DFT results

Compound  Space group  Case  Theory  Volume per atom [A^3/atom]
MoPBr  P-6m2  at 3 GPa  optB88-vdW  18.3